Compound  Space group  System  observed  Method  Remark  Result
trigonal MgCuZn$_4$O$_6$  No. 156  keeping the MgCdZn$_4$O$_6$ lattice  -  GGA-PBE  doubtful  density of states within about 0.4 eV of the Fermi energy 0.256 states/eV per atom; spin polarization ratio near the Fermi energy -35.76 %
κ-Al$_2$O$_3$  -  under biaxial strain of -1.2% in the (010) plane  -  r²SCAN  -  m$_e$* 0.40 m₀
tetragonal Be$_{12}$Cr  No. 139  -  -  GGA-PBE  -  density of states within about 0.4 eV of the Fermi energy 0.196 states/eV per atom; spin polarization ratio near the Fermi energy -6.70 %; largest on-site spin moment 1.880 μB
rhombohedral InScO$_3$  No. 161  -  -  SevenNet-0 (machine-learned potential)  -  stiffness matrix element C44 60.54 GPa; ν$_H$ 0.332; polycrystalline P-wave velocity 6.608 km s⁻¹; shear sound speed (polycrystalline) 3.316 km s⁻¹; θ$_D$ from the mean sound velocity 475.3 K
Hf2ZrTiN4  Cm  +3% biaxial strain in the (010) plane, other dimensions held  -  PET-OMAD-S (machine-learned potential)  -  strain energy 33.51 meV atom⁻¹; average in-plane stress (tensile positive) 15.41 GPa
cubic Ce$_3$Ga  No. 221  pressurized to 1.5 GPa  -  GGA-PBE  -  density of states within about 0.2 eV of the Fermi energy 2.860 states/eV per atom; mean carrier speed at the Fermi energy 1.232 10⁵ m/s
orthorhombic CsPbI$_3$  No. 62  -  -  HSE06@PBE  -  theoretical energy gap 3.0 eV
orthorhombic Ta$_3$WVC$_5$  No. 44  under biaxial strain of -1% in the (001) plane  -  GGA-PBEsol  -  cell parameter a 3.058 Å; unit-cell parameter b 4.329 Å; c 15.58 Å; ρ 13.49 g/cm³; average distance from each atom to its closest neighbor 2.154 Å; shortest center-to-vertex distance in the C coordination polyhedron 2.126 Å
orthorhombic WTi$_3$Si$_4$  No. 25  pressurized to 4 GPa  -  LDA  -  theoretical energy gap 0.0 eV
cubic PbTiO$_3$  No. 221  -  PbTiO3 (tetragonal perovskite, P4mm): bulk modulus 88 GPa (single crystal, Brillouin light scattering)  GGA-PBEsol  -  K$_0$ 190 GPa
monoclinic ordered Hf$_{0.625}$Zr$_{0.375}$Si  No. 5  -  -  GGA-PBE  -  mean atomic volume 17 Å^3/atom
rhombohedral ordered AlP$_{0.5}$As$_{0.5}$  No. 160  +3% uniaxial deformation along [0001]  -  GGA-PBE  -  mean atomic volume 23 Å^3/atom
tetragonal BiOCl  No. 129  pressurized to 4 GPa  BiOCl (P4/nmm) at ambient pressure: smallest direct gap 3.5 eV (298 K, optical absorption)  HSE06@PBE  -  theoretical E$_g$^dir 4.101 eV
trigonal Ti$_5$SiC$_6$  No. 157  -  -  GGA-PBEsol  -  mean atomic volume 11 Å^3/atom
monoclinic VPtSe4  C2/m  -  -  PBE+D3(BJ)  -  ΔE$_f$ -0.4 eV per atom
tetragonal La$_2$Ag$_4$MgTl  No. 123  -  -  GGA-PBE  -  mean atomic volume 24 Å^3/atom